rhombohedral Co3TeO6 (cobalt orthotellurate) (#146) was studied in r2SCAN+rVV10, where its formation enthalpy equals -1.20 eV atom⁻¹.
monoclinic Na6Hg5O8 (#12) was studied in DFT (r2SCAN), where its formation enthalpy equals -1.02 eV atom⁻¹.
monoclinic BaBi2 (#11) was studied in r2SCAN+rVV10, where its formation enthalpy equals -0.82 eV atom⁻¹.
triclinic Ag2ZrGe2O7 (#2) was studied in DFT (r2SCAN), where its formation enthalpy equals -1.85 eV atom⁻¹.
Within r2SCAN+U, monoclinic Ba2MnNbO6 (#15) is found to have a formation enthalpy of -3.00 eV atom⁻¹.
Within DFT (r2SCAN), tetragonal Ti7AlH2 (#123) is found to have a formation enthalpy of -0.25 eV atom⁻¹.
ReCoOsIr7 (P4/nmm) was studied in DFT (r2SCAN), where its formation enthalpy equals -0.05 eV atom⁻¹.
Within DFT (r2SCAN), rhombohedral BiInO3 (bismuth indate) (#148) is found to have a formation enthalpy of -1.49 eV atom⁻¹.
monoclinic CoB2O4 (cobalt metaborate) (#7) was studied in DFT (r2SCAN), where its formation enthalpy equals -2.14 eV atom⁻¹.
orthorhombic LiGaH4 (lithium tetrahydrogallate) (#31) was studied in DFT (r2SCAN), where its formation enthalpy equals -0.15 eV atom⁻¹.
Within r2SCAN+U, tetragonal Li3Ni2O2F3 (#139) is found to have a formation enthalpy of -2.36 eV atom⁻¹.
lacunar spinel GaNb4S8 was studied in DFT-PBE, where its formation enthalpy equals -1.04 eV atom⁻¹.
Within DFT (r2SCAN), tetragonal LiAlSi2N4 (#82) is found to have a formation enthalpy of -1.36 eV atom⁻¹.
monoclinic Li3MnFe2F12 (#14) was studied in r2SCAN+U, where its formation enthalpy equals -2.86 eV atom⁻¹.
tetragonal Yb4Sb2O (#139) was studied in r2SCAN+rVV10, where its formation enthalpy equals -1.83 eV atom⁻¹.
rhombohedral Ba3Dy4O9 (#155) was studied in hybrid DFT (HSE06), where its formation enthalpy equals -3.28 eV atom⁻¹.
Sr2BiI (R-3m) was studied in DFT-PBE, where its formation enthalpy equals -1.24 eV atom⁻¹.
Within r2SCAN+U, tetragonal Mo2HF7 (#109) is found to have a formation enthalpy of -2.52 eV atom⁻¹.
Within DFT-PBE, trigonal LaAl2Si2 (#164) is found to have a formation enthalpy of -0.41 eV atom⁻¹.
tetragonal GeN2H2 (#122) was studied in DFT (r2SCAN), where its formation enthalpy equals -0.25 eV atom⁻¹.
Within DFT (r2SCAN), hexagonal Ho2SbTe (#187) is found to have a formation enthalpy of -1.43 eV atom⁻¹.
Tl4BaTe3 (R-3m) was studied in r2SCAN+rVV10, where its formation enthalpy equals -0.76 eV atom⁻¹.
orthorhombic K2Fe3Se4 (#72) was studied in DFT (r2SCAN), where its formation enthalpy equals -0.82 eV atom⁻¹.
NbVF6 (P21/c) was studied in r2SCAN+rVV10, where its formation enthalpy equals -3.20 eV atom⁻¹.